Simulation summary

MoTe2 (space group Pa-3) | PBEsol | net spin moment 0.67 Bohr magnetons per atom
monoclinic Rb2MnVF8 (space group P2/c) | PBE+U | net spin moment 0.50 Bohr magnetons per atom
orthorhombic ZrMo3Fe3Ge6 (space group Cmm2) | PBE (remark: not the ground state) | net spin moment 0.54 Bohr magnetons per atom
orthorhombic magnesium manganite (MgMn2O4) (space group Fddd) | WC | net spin moment 0.00 Bohr magnetons per atom [experimental value: MgMn2O4 (phase not stated): saturation moment per atom = 0.029 μB (4.2 K, approximate)]
orthorhombic FeCoB2 (space group Pmc2_1), under uniaxial strain of +1.6% in the [001] direction | PBE | net spin moment 0.29 Bohr magnetons per atom
tetragonal CaMnF4 (space group I4/mcm) | AM05+U | net spin moment 0.83 Bohr magnetons per atom
orthorhombic KNa2Co2O4 (space group Fdd2) | r2SCAN | net spin moment 0.11 Bohr magnetons per atom
trigonal CrFeAs2 (space group P-3m1) | optB88-vdW | net spin moment 0.61 Bohr magnetons per atom
tetragonal Fe2Co3Pt3 (space group P4mm), under uniaxial strain of -1% in the [100] direction | PBEsol | net spin moment 1.45 Bohr magnetons per atom
cubic CuNi3 (space group Pm-3m) | PBE (remark: doubtful) | net spin moment 0.39 Bohr magnetons per atom
orthorhombic Mn2FePtCu4 (space group Pmm2) | PBE | net spin moment 1.29 Bohr magnetons per atom
Fe4N (space group Pm-3m), -0.5% uniaxial strain along [001] | PBE | net spin moment 2.03 Bohr magnetons per atom [experimental value: unstrained Fe4N (γ', Pm-3m): saturation moment per atom = 1.8 μB (0 K)]
orthorhombic Fe2Co3Ni3 (space group Pmc2_1), [001]–[010] shear strain: +3.6% | PBEsol | net spin moment 1.46 Bohr magnetons per atom
monoclinic RuIr2Co (space group C2/m), (001) biaxial strain, ε = +1.6% | PBE | net spin moment 0.38 Bohr magnetons per atom
tetragonal MnFeCo3Ni3 (space group P-4m2), 12 GPa | SCAN | net spin moment 1.61 Bohr magnetons per atom
ilmenite-type SnMnO3 (space group R-3), at 7.5 GPa | PBEsol | net spin moment 0.00 Bohr magnetons per atom
tetragonal NbWFe2Ga4Ge4 (space group I-42m) | PBE (remark: not the ground state) | net spin moment 0.31 Bohr magnetons per atom
B2 CoFe, (001) biaxial strain, ε = -3% | PBEsol | net spin moment 2.18 Bohr magnetons per atom [experimental value: unstrained CoFe (Pm-3m): saturation moment per atom = 2.4 μB (nearly complete atomic order)]
cubic Co2In3Si (space group Fd-3m) | PBE | net spin moment 0.00 Bohr magnetons per atom
rhombohedral CoZnO3 (space group R-3) | LDA+U | net spin moment 0.20 Bohr magnetons per atom
MnNiVO4 (space group Cmcm) | PBE+U | net spin moment 0.57 Bohr magnetons per atom
ZnCr2O4 (space group I41/amd) | LDA | net spin moment 0.00 Bohr magnetons per atom
IrNiCu (space group P3m1) | vdW-DF2 | net spin moment 0.25 Bohr magnetons per atom
Bi2FeGaO6 (space group R3) | r2SCAN | net spin moment 0.50 Bohr magnetons per atom